First-principles data

* wurtzite aluminium nitride, Br at the N position (Br<sub>N</sub>), site fraction 1/36: LDA (remark: doubtful: it includes the strain energy of another functional's geometry) energy of substitution 8.99 eV
* NaCoF3 (Cmcm), Cl substituting for F (site 1 of 2), 1 in 18: r²SCAN+rVV10 (remark: doubtful: the cell isn't fully relaxed) energy of substitution 2.72 eV
* SrCa<sub>2</sub>In<sub>2</sub>Ge(010) surface (Cmcm, #63), film thickness 11.7 Å: HSE06 (remark: doubtful: it includes the strain energy of another functional's geometry) surface formation energy 0.42 J/m2
* Y<sub>10</sub>Ga<sub>3</sub>As<sub>3</sub> (P-62m, #189), neutral Y monovacancy (V<sub>Y</sub>) (3-fold site), simulation box of 32 atoms: r²SCAN D(E) averaged from about 0.4 eV below to about 0.4 eV above E<sub>F</sub> 0.645 states/eV per atom
* YbPtGe(001) surface (Pnma, #62), film thickness 11.2 Å: SevenNet-0 (machine-learned potential) surface formation energy 1.05 J/m2
* AgBS2, (001) film, about 9 Å thick (on the ordered crystal's own axes), with Te for the outermost S: WC ionisation energy 5.64 eV
* tetragonal Au2TbSi2 (I4/mmm, tetragonal): PBEsol D(E) averaged from about 0.4 eV below to about 0.4 eV above E<sub>F</sub> 1.383 states/eV per atom, near-E<sub>F</sub> spin polarization -81.16 %, largest local spin magnetic moment μ<sub>spin</sub> 5.797 μB; vs expt.: ordered moment 8.7 μB (for Tb)
* Cu<sub>5</sub>Al<sub>4</sub>(110) surface (I4/mmm, #139), film thickness 22.2 Å: PBEsol work function 4.56 eV
* SrIn4Ga3 (P4/mmm), Al substituting for Ga (5-fold site), 1 in 12: HSE06 D(E) averaged from about 0.4 eV below to about 0.4 eV above E<sub>F</sub> 0.296 states/eV per atom
* K<sub>2</sub>BF<sub>6</sub>(010) surface (Cm, #8), film thickness 7.8 Å: HSE06 work function 7.72 eV
* Ti3Rh2Pt2 (C2/m), (001) surface, 12.6 Å film: PBEsol computed energy gap 0.00 eV
* FrCsTeCl<sub>6</sub> (F-43m, #216): PBEsol average high-frequency dielectric constant 3.406, polarization-averaged long-wavelength refractive index 1.845, birefringence n<sub>∥</sub> − n<sub>⊥</sub> relative to the optic axis 0.000